First-principles data

* the gas-phase dissociative ionization e⁻ + FeCl2(CO) → FeCl2 + CO⁺ + 2 e⁻: ωB97M-V//ωB97X-D3(BJ) (remark: not checked against measurements) thermochemical threshold energy at 0 K 14.69 eV
* reaction FeH2(CO)(g) + e⁻ → FeH(CO)⁻(g) + H(g): r²SCAN-D4//ωB97X-D3(BJ) (remark: not checked against measurements; a ground state's spin is unsure) thermochemical threshold energy at 0 K 0.70 eV
* the gas-phase dissociative ionization e⁻ + SiHBrI → SiHI + Br⁺ + 2 e⁻: CCSD(T)//ωB97X-D3(BJ) (remark: not checked against measurements) thermochemical threshold energy at 0 K 14.23 eV
* gas-phase dissociative electron attachment e⁻ + SnH(OMe)3 → SnH(OMe)2⁻ + OCH3: PBE0-D3(BJ)//ωB97X-D3(BJ) (remark: not checked against measurements) thermochemical threshold energy at 0 K 0.55 eV
* gas-phase dissociative ionization e⁻ + SiF4(thf) → SiF4 + THF⁺ + 2 e⁻, thf: tetrahydrofuran: r²SCAN-D4//ωB97X-D3(BJ) (remark: not checked against measurements) thermochemical threshold energy at 0 K 9.19 eV
* gas-phase ion-pair dissociation e⁻ + AlCl2(NCO) → AlCl(NCO)⁺ + Cl⁻ + e⁻: ωB97M-V//ωB97X-D3(BJ) (remark: not checked against measurements) thermochemical threshold energy at 0 K 9.10 eV
* gas-phase ion-pair dissociation e⁻ + SnHI3 → SnI3⁺ + H⁻ + e⁻: B2GP-PLYP-D3(BJ)//ωB97X-D3(BJ) (remark: not checked against measurements) thermochemical threshold energy at 0 K 9.67 eV
* reaction C2H5F(g) + e⁻ → CH3CHF⁺(g) + H(g) + 2e⁻, parent molecule: fluoroethane: PBE0-D3(BJ)//ωB97X-D3(BJ) thermochemical threshold energy at 0 K 11.92 eV